Calculated properties

Calculations on KLaTi2O6 (P4/mmm, tetragonal) with DFT (PBEsol) yield a calculated density of 5.208 g cm⁻³, an average nearest-neighbour interatomic distance of 2.092 angstrom, a unit-cell edge length a of 3.887 angstrom, a c lattice constant of 7.805 angstrom and a mean distance d_avg of the 12 nearest atoms from the K site of 2.832 angstrom.
With DFT (PBEsol), we obtain for Na3ZnCl5 (I4/mcm, tetragonal) a calculated density of 2.558 g cm⁻³, an average nearest-neighbour interatomic distance of 2.532 angstrom, a unit-cell edge length a of 7.631 angstrom, a c lattice constant of 13.90 angstrom and a mean first-shell distance ⟨R⟩ for the Na site of 3.109 angstrom.
With DFT-LDA, we obtain for CsTiSSe (Pmm2, orthorhombic) a calculated density of 3.883 g cm⁻³, an average nearest-neighbour interatomic distance of 2.573 angstrom, a unit-cell edge length a of 3.919 angstrom, a length of lattice vector b of 4.078 angstrom, a c lattice constant of 7.810 angstrom and a mean distance d_avg of the 4 nearest atoms from the Cs site of 3.310 angstrom.
Calculations on ZrTi2VO8 (Cmm2, orthorhombic) with DFT (PBE) yield a calculated density of 4.545 g cm⁻³, an average nearest-neighbour interatomic distance of 1.926 angstrom, a unit-cell edge length a of 6.553 angstrom, a length of lattice vector b of 6.668 angstrom, a c lattice constant of 6.119 angstrom and a mean distance d_avg of the 6 nearest atoms from the Zr site of 2.097 angstrom.
Calculations on TaNbW2Si8 (Cmmm, orthorhombic) (ordered, space group Cmmm, 50% unlike pairs) with DFT (PBEsol) yield a calculated density of 8.609 g cm⁻³, an average nearest-neighbour interatomic distance of 2.630 angstrom, a unit-cell edge length a of 4.577 angstrom, a length of lattice vector b of 7.984 angstrom and a c lattice constant of 18.29 angstrom.
Calculations on Fe6GeSi (P4/mmm, tetragonal) with DFT (PBE) yield a calculated density of 7.727 g cm⁻³, an average nearest-neighbour interatomic distance of 2.529 angstrom, a unit-cell edge length a of 3.608 angstrom, a c lattice constant of 7.195 angstrom and a mean distance d_avg of the 12 nearest atoms from the Fe site of 2.549 angstrom.
With DFT (PBE), we obtain for Ba2ScTaO6 (P4/mmm) a calculated density of 6.907 g cm⁻³, an average nearest-neighbour interatomic distance of 2.186 angstrom, a unit-cell edge length a of 4.132 angstrom, a c lattice constant of 8.402 angstrom and a mean distance d_avg of the 6 nearest atoms from the Sc site of 2.123 angstrom.
With DFT-LDA, we obtain for ScInYN3 (C2/m, monoclinic) a calculated density of 6.479 g cm⁻³, an average nearest-neighbour interatomic distance of 2.230 angstrom, a unit-cell edge length a of 14.09 angstrom, a length of lattice vector b of 3.306 angstrom, a c lattice constant of 6.570 angstrom and a β angle of the conventional unit cell of 103.1 deg.
With DFT (PBE), we obtain for CsNbO3 (cesium niobate) (P4mm, tetragonal) a calculated density of 4.904 g cm⁻³, an average nearest-neighbour interatomic distance of 2.130 angstrom, a unit-cell edge length a of 3.857 angstrom, a c lattice constant of 6.232 angstrom and a shortest Nb nearest-neighbor distance of 1.789 angstrom.
Calculations on PbCl2 (lead chloride) (P42/mnm, tetragonal) with DFT (PBEsol) yield a calculated density of 4.707 g cm⁻³, an average nearest-neighbour interatomic distance of 2.865 angstrom, a unit-cell edge length a of 6.700 angstrom, a c lattice constant of 4.372 angstrom and a mean distance d_avg of the 3 nearest atoms from the Cl site of 2.874 angstrom. Experimentally, PbCl2 (Pnma) has a density of 5.85 g/cm³ (specific gravity).
Calculations on Hf3CN (R-3, rhombohedral) with DFT (PBEsol) yield a calculated density of 13.37 g cm⁻³, an average nearest-neighbour interatomic distance of 2.237 angstrom, a unit-cell edge length a of 5.567 angstrom, a c lattice constant of 15.59 angstrom and a mean distance d_avg of the 4 nearest atoms from the Hf site of 2.257 angstrom.
With DFT (PBE), we obtain for Au (Fm-3m) a calculated density of 18.00 g cm⁻³, a unit-cell edge length a of 4.173 angstrom and a mean distance d_avg of the 12 nearest atoms from the Au site of 2.951 angstrom. Experiment gives Au (Fm-3m) a density of 19.32 g/cm³ (fcc, 273 K) and a = 4.07 Å (cubic).
With DFT (PBE), we obtain for BaHfH6 (R-3m) a calculated density of 7.252 g cm⁻³, an average nearest-neighbour interatomic distance of 2.041 angstrom, a unit-cell edge length a of 3.604 angstrom, a c lattice constant of 19.65 angstrom and a mean distance d_avg of the 14 nearest atoms from the Ba site of 2.646 angstrom.
Calculations on AuTlO2 (R-3m, rhombohedral) with DFT (PBEsol) yield a calculated density of 12.71 g cm⁻³, an average nearest-neighbour interatomic distance of 2.371 angstrom, a unit-cell edge length a of 3.354 angstrom, a c lattice constant of 17.44 angstrom and a mean distance d_avg of the 6 nearest atoms from the Au site of 2.535 angstrom.
With r2SCAN meta-GGA, we obtain for B1 lead sulfide a calculated density of 7.457 g cm⁻³, an average nearest-neighbour interatomic distance of 2.987 angstrom, a unit-cell edge length a of 5.973 angstrom and a mean distance d_avg of the 6 nearest atoms from the Pb site of 2.987 angstrom. Experiment gives PbS (Fm-3m) a density of 7.61 g/cm³ (cubic) and a = 5.936 Å (galena).
Calculations on CdMgSe2 (P3m1, trigonal) with DFT (PBE) yield a calculated density of 4.308 g cm⁻³, an average nearest-neighbour interatomic distance of 2.623 angstrom, a unit-cell edge length a of 4.324 angstrom, a c lattice constant of 7.016 angstrom and a mean distance d_avg of the 4 nearest atoms from the Se site of 2.643 angstrom.
With DFT (PBE), we obtain for HfCo3Al2 (P6/mmm, hexagonal) a calculated density of 8.286 g cm⁻³, an average nearest-neighbour interatomic distance of 2.452 angstrom, a unit-cell edge length a of 5.055 angstrom, a c lattice constant of 3.706 angstrom and a mean distance d_avg of the 6 nearest atoms from the Al site of 2.359 angstrom.
Calculations on Hf5ZrC2N4 (P-3m1, trigonal) with DFT (PBEsol) yield a calculated density of 12.55 g cm⁻³, an average nearest-neighbour interatomic distance of 2.252 angstrom, a unit-cell edge length a of 3.217 angstrom, a c lattice constant of 15.70 angstrom and a mean distance d_avg of the 6 nearest atoms from the Zr site of 2.324 angstrom.
Calculations on Hg2AsF (R3m, rhombohedral) (P = 4 GPa) with DFT (PBE) yield a calculated density of 10.22 g cm⁻³, an average nearest-neighbour interatomic distance of 2.536 angstrom, a shortest As–X distance (X in the first shell) of 2.559 angstrom, a distance from arsenic to the furthest atom in its first coordination sphere of 2.648 angstrom and a relative volume change of -25.04 %.
Calculations on Pb2NbSnO6 (I4mm, tetragonal) with DFT (PBEsol) yield a calculated density of 8.044 g cm⁻³, an average nearest-neighbour interatomic distance of 2.071 angstrom, a unit-cell edge length a of 5.590 angstrom, a c lattice constant of 9.540 angstrom and a mean distance d_avg of the 6 nearest atoms from the Nb site of 2.030 angstrom.
Calculations on CsCl-type TiCu with DFT (PBEsol) yield a calculated density of 6.578 g cm⁻³, an average nearest-neighbour interatomic distance of 2.634 angstrom, a unit-cell edge length a of 3.041 angstrom and a shortest Cu nearest-neighbor distance of 2.634 angstrom. Experimentally, TiCu (amorphous) has a density of 6.25 g/cm³.
With DFT (PBE), we obtain for ReO3-type aluminum fluoride a calculated density of 2.853 g cm⁻³, an average nearest-neighbour interatomic distance of 1.828 angstrom, a unit-cell edge length a of 3.656 angstrom and a mean distance d_avg of the 6 nearest atoms from the Al site of 1.828 angstrom. When AlF3 (trigonal, R-3c) is measured, the density is 3.1 g/cm³.
Calculations on VNbN2 (P4/mmm, tetragonal) with DFT (PBE) yield a calculated density of 7.163 g cm⁻³, an average nearest-neighbour interatomic distance of 2.143 angstrom, a unit-cell edge length a of 3.049 angstrom, a c lattice constant of 4.286 angstrom and a mean distance d_avg of the 6 nearest atoms from the V site of 2.152 angstrom.
Calculations on Cu2ClBr (Amm2, orthorhombic) with DFT (PBEsol) yield a calculated density of 5.896 g cm⁻³, an average nearest-neighbour interatomic distance of 2.507 angstrom, a unit-cell edge length a of 3.457 angstrom, a length of lattice vector b of 3.504 angstrom, a c lattice constant of 11.28 angstrom and a mean first-shell distance ⟨R⟩ for the Cu site of 2.704 angstrom.